First-principles data

crystal; space group; case; theory; remark; result; experiment
Ag2 S3 Sn1 Te1 Zn1; P1; chlorine at the tellurium position, 1 out of 5; r2SCAN meta-GGA; -; "a-axis lattice constant 5.680 Å; unit-cell parameter b 5.670 Å; c 7.245 Å; doped-site bond distance d_avg, averaged over the 4 nearest neighbours 2.820 Å; ΔV_atom/V_atom -0.844 %"; -
Cu1 Sb3 Sn2; Cc; indium at the tin position (site 2 of 2), 1 out of 12; r2SCAN meta-GGA; -; "a-axis lattice constant 7.761 Å; unit-cell parameter b 13.42 Å; c 7.733 Å; doped-site bond distance d_avg, averaged over the 4 nearest neighbours 2.837 Å; ΔV_atom/V_atom -0.333 %"; -
As1 La2 Te1; R3m; -; r2SCAN meta-GGA; -; "a-axis lattice constant 4.379 Å; c 23.29 Å"; -
Sr2LaO3; C2/m; -; r2SCAN meta-GGA; -; "a-axis lattice constant 6.298 Å; unit-cell parameter b 10.96 Å; c 3.641 Å; ρ 5.865 g/cc; mean nearest-neighbour (NN) spacing 2.552 Å; average distance from Sr to its 6 nearest neighbors 2.592 Å"; -
In1 Sn2; I4/mmm; -; r2SCAN meta-GGA; -; "a-axis lattice constant 3.292 Å; c 14.94 Å; ρ 7.224 g/cc; mean nearest-neighbour (NN) spacing 3.292 Å; shortest interatomic contact 3.292 Å"; -
Ag1 Ga3 Ge4 Sr2; P-4m2; -; r2SCAN meta-GGA; -; "a-axis lattice constant 4.606 Å; c 10.23 Å"; -
lutetium pyrosilicate; P2_1/c; -; HSE06 hybrid DFT; -; "a-axis lattice constant 4.709 Å; unit-cell parameter b 10.66 Å; c 5.511 Å; ρ 6.258 g/cc; mean nearest-neighbour (NN) spacing 1.731 Å; conventional unit cell angle β 96.24 deg"; Lu2Si2O7 (thortveitite type, monoclinic, C2/m): density 6.23 g/cm³
ordered GaP0.5As0.5; Pmc2_1; -; HSE06 hybrid DFT; -; "a-axis lattice constant 3.942 Å; unit-cell parameter b 7.887 Å; c 11.13 Å"; -
Cd1 O3 Zn2; P2_1; -; r2SCAN meta-GGA; -; "a-axis lattice constant 3.348 Å; unit-cell parameter b 5.245 Å; c 9.142 Å"; -
BeHg3Te4; P-43m; Ga substituting for Hg, 1 in 12; r2SCAN meta-GGA; -; "a-axis lattice constant 6.336 Å; doped-site bond distance d_avg, averaged over the 4 nearest neighbours 2.690 Å; ΔV_atom/V_atom -0.119 %"; -
MgIn2; C2/c; -; DFT (PBEsol); -; "a-axis lattice constant 6.415 Å; unit-cell parameter b 6.399 Å; c 14.09 Å"; -
Bi2 Cs5 Cu1; R-3m; -; HSE06 hybrid DFT; -; "a-axis lattice constant 6.597 Å; c 30.40 Å; ρ 4.983 g/cc; mean nearest-neighbour (NN) spacing 3.442 Å; shortest interatomic contact 2.596 Å"; -
AGSe; P-4m2; -; r2SCAN meta-GGA; -; "a-axis lattice constant 3.955 Å; c 6.350 Å"; -
Cu1 Pt7; Fm-3m; antimony at the platinum position (next to 2 Cu and 10 Pt), 1 out of 28; r2SCAN meta-GGA; -; "a-axis lattice constant 7.832 Å; doped-site bond distance d_avg, averaged over the 12 nearest neighbours 2.783 Å; ΔV_atom/V_atom 1.018 %"; -
Fe1 H2 O5 P1; C2/c; nickel at the iron position, 1 out of 4; HSE06 hybrid DFT; not the ground state; "a-axis lattice constant 6.670 Å; unit-cell parameter b 7.752 Å; c 7.364 Å; doped-site bond distance d_avg, averaged over the 6 nearest neighbours 1.982 Å; ΔV_atom/V_atom -1.633 %"; -
As1 Co1 Ni1; Pnma; -; DFT (PBEsol); -; "a-axis lattice constant 5.967 Å; unit-cell parameter b 3.490 Å; c 6.797 Å"; -